DFT results

Formula	Symmetry	Method	Maximum squared thickness-shear coupling factor [%]	Maximum e31,f [C/m2]	Highest piezoelectric harvester figure of merit [GPa]
La3CoO6	Cmc21, orthorhombic	r2SCAN+U and HSE06	0.2	0.37	0.83
Mg2InIrO6	R3	r2SCAN and HSE06	2.2	0.64	3.3
Ta4Ir5Sb5	I-4, tetragonal	DFT-r2SCAN	0.8	0.40	0.82
CdZn4Te5	P3m1	r2SCAN+rVV10 and r2SCAN	0.2	0.08	0.07
Ba2HfZrN4	P4mm, tetragonal	DFT-r2SCAN	0.0	0.01	0
Ca2Mn2Si4O11(OH)4·2H2O	C2, monoclinic	r2SCAN+U and HSE06	0.7	0.21	0.75
Nd3MnGaS7	P63, hexagonal	r2SCAN and HSE06	16.0	1.20	7.1
MgTiNi2Bi2	I-42d, tetragonal	DFT-r2SCAN	0.5	0.33	0.37
Ag3PO4	Pmn21	DFT-r2SCAN	21.4	0.97	9.8
Y4AgBiS8	R3m	r2SCAN+rVV10 and r2SCAN	0.4	0.08	0.06
Ge3Sb4O12	I-43d, cubic	DFT-r2SCAN	0.2	0.08	0.1
wurtzite MgTe	P63mc, hexagonal	r2SCAN+rVV10 and r2SCAN	2.7	0.24	0.9
Cu2ZnGeTe2S2	C2	DFT-r2SCAN	0.2	0.13	0.1
Sr2ZnBiSb	Cmc21, orthorhombic	r2SCAN+rVV10 and r2SCAN	23.4	1.35	9.2
Cu2S	P43212	DFT-r2SCAN	0.0	0.07	0.05
La5Y11O24	P1	DFT-r2SCAN	0.1	0.07	0.04
ordered Mg0.5Zn0.5Se	Pmc21, orthorhombic	r2SCAN+rVV10 and r2SCAN	1.9	0.26	1.0
melilite-type Sr2ZnGe2OS6	-	DFT-r2SCAN	1.7	0.20	0.5
HfFeRuSi	F-43m, cubic	DFT-r2SCAN	0.2	0.34	0.27
ZnIn2Te4	I-4, tetragonal	r2SCAN+rVV10 and r2SCAN	0.8	0.15	0.2
3R-MoS2	R3m, rhombohedral	r2SCAN+rVV10 and r2SCAN	2.4	0.66	3.3
CoMnO4	Pmc21, orthorhombic	r2SCAN+U+rVV10 and HSE06	0.4	0.10	0.12
AlTaO4	I41md	DFT-r2SCAN	0.9	0.41	0.68
LiMgAlF6	P321, trigonal	DFT-r2SCAN	0.2	0.14	0.39